MnIrP (No. 189) / HSE12s / density of states within about 0.2 eV of the Fermi level: 0.239 states/eV per atom / spin polarisation near the Fermi level: 7.49 % / largest spin moment on one atom: 4.424 μB
1T-VTe2 (P-3m1), +3% biaxial strain in the (0001) plane, other dimensions held / MS0 / density of states within about 0.2 eV of the Fermi level: 0.550 states/eV per atom / mean Fermi velocity: 3.285 10⁵ m/s / spin polarisation near the Fermi level: 60.28 % / largest spin moment on one atom: 1.608 μB
Pt2Au3 (No. 166), at 4 GPa / rMS-RPBEl / density of states within about 0.2 eV of the Fermi level: 0.441 states/eV per atom
TiTa2CrN4 (No. 160) / PBEsol / density of states within about 0.2 eV of the Fermi level: 0.444 states/eV per atom / spin polarisation near the Fermi level: 0.21 % / largest spin moment on one atom: 1.860 μB
SiPd2 (No. 139) / HSE06 / density of states within about 0.2 eV of the Fermi level: 0.267 states/eV per atom
Ag2BiTlSe4 (No. 12) / rMS-RPBEl / density of states within about 0.2 eV of the Fermi level: 0.382 states/eV per atom
hexagonal ZrO (No. 189) / r²SCAN / density of states within about 0.2 eV of the Fermi level: 0.029 states/eV per atom
Mn2FePtPd2 (No. 99), -1.5% uniaxial strain along [110] / LDA (VWN) (remark: not the ground state) / density of states within about 0.2 eV of the Fermi level: 0.678 states/eV per atom / spin polarisation near the Fermi level: -53.06 % / largest spin moment on one atom: 3.838 μB
NiZn2In (No. 194), on the lattice of NiZn2Al / r²SCAN / density of states within about 0.2 eV of the Fermi level: 0.225 states/eV per atom
Au8Ag (No. 139), +1% uniaxial strain along [110] / r²SCAN+rVV10 (remark: doubtful) / density of states within about 0.2 eV of the Fermi level: 0.236 states/eV per atom
CoNiPd4 (No. 38) / r²SCAN / density of states within about 0.2 eV of the Fermi level: 0.896 states/eV per atom / spin polarisation near the Fermi level: -70.89 % / largest spin moment on one atom: 2.286 μB
SiGe2 (P6222) / PBEsol / density of states within about 0.2 eV of the Fermi level: 0.408 states/eV per atom
VWIn (No. 156) / TPSS / density of states within about 0.2 eV of the Fermi level: 0.299 states/eV per atom / mean Fermi velocity: 4.692 10⁵ m/s
Co4Pt5Cd (P4/mmm) / HSE06 / density of states within about 0.2 eV of the Fermi level: 0.358 states/eV per atom / spin polarisation near the Fermi level: -36.51 % / largest spin moment on one atom: 2.398 μB
Mo7Al (No. 225) / WC (remark: doubtful) / density of states within about 0.2 eV of the Fermi level: 1.014 states/eV per atom
Ni3C (No. 182) / r²SCAN / density of states within about 0.2 eV of the Fermi level: 0.621 states/eV per atom / energy relative to the R-3c structure: 1.68 meV/atom
Nb2As2P (No. 8), on the lattice of Mo2As2P / HSE12 / density of states within about 0.2 eV of the Fermi level: 0.338 states/eV per atom
Mg4Rh2PtAu (R-3m) / r²SCAN / density of states within about 0.2 eV of the Fermi level: 0.155 states/eV per atom
MnPd2Al (I4/mmm), on the lattice of MnPd2Ga / PBEsol / density of states within about 0.2 eV of the Fermi level: 0.306 states/eV per atom / mean Fermi velocity: 5.631 10⁵ m/s / spin polarisation near the Fermi level: -6.51 % / largest spin moment on one atom: 3.634 μB / magnetocrystalline anisotropy (positive for an easy axis): -0.054 meV/atom / magnetocrystalline anisotropy per volume (positive for an easy axis): -0.615 MJ/m³; vs expt.: unstrained MnPd2Al (phase not stated): ordered moment = 4.4 μB (for Mn, disordered, neutron diffraction)
CSi4 (No. 119) / SCAN / density of states within about 0.2 eV of the Fermi level: 0.064 states/eV per atom
CoNi2Pd (No. 123), on the lattice of CoPt2Pd / TASK / density of states within about 0.2 eV of the Fermi level: 1.055 states/eV per atom / mean Fermi velocity: 3.246 10⁵ m/s / spin polarisation near the Fermi level: -71.88 % / largest spin moment on one atom: 2.163 μB
BaYBi (No. 139) / PBEsol / density of states within about 0.2 eV of the Fermi level: 1.441 states/eV per atom
Nb6PdGa (Pm-3) / PBEsol / density of states within about 0.2 eV of the Fermi level: 1.497 states/eV per atom
NpPt2 (No. 227) / LDA / density of states within about 0.2 eV of the Fermi level: 2.333 states/eV per atom / spin polarisation near the Fermi level: 85.94 % / largest spin moment on one atom: 3.592 μB
Al4MnCu (No. 123), on the lattice of Ti4MnCu / PBEsol / density of states within about 0.2 eV of the Fermi level: 0.628 states/eV per atom / spin polarisation near the Fermi level: -31.15 % / largest spin moment on one atom: 1.616 μB
FeB4 (No. 58), +3% biaxial strain in the (001) plane / r²SCAN+rVV10 / density of states within about 0.2 eV of the Fermi level: 0.376 states/eV per atom
Nb3Co2NiSi3 (No. 156), +2% uniaxial strain along [0001], other dimensions held / optB88-vdW / density of states within about 0.2 eV of the Fermi level: 0.403 states/eV per atom
CoNiIn6 (No. 123) / HSE06 / density of states within about 0.2 eV of the Fermi level: 0.344 states/eV per atom / spin polarisation near the Fermi level: -3.11 % / largest spin moment on one atom: 1.681 μB
TiMo7 (No. 65), -1% biaxial strain in the (100) plane / LDA / density of states within about 0.2 eV of the Fermi level: 0.709 states/eV per atom
Pb3CGe2 (No. 44), at 6 GPa / MS2 / density of states within about 0.2 eV of the Fermi level: 0.143 states/eV per atom
Nb3TiC2N2 (No. 156) / PBEsol / density of states within about 0.2 eV of the Fermi level: 0.394 states/eV per atom
FeSnSi2 (Cmcm) / optB86b-vdW / density of states within about 0.2 eV of the Fermi level: 0.443 states/eV per atom